DFT results

Cu<sub>2</sub>GaAlS<sub>4</sub> in I-42m, #121 was studied in DFT-r2SCAN, where its rms displacement of S along c at 298 K equals 0.085 Å and its root mean square atomic displacement (S, ⊥ c, 298 K) equals 0.088 Å.

Within DFT-r2SCAN, LaZn<sub>3</sub>Ge in Cmcm, #63 is found to have a phonon energy at which the cumulative resistivity at 77 K reaches 50% of its total of 10 meV.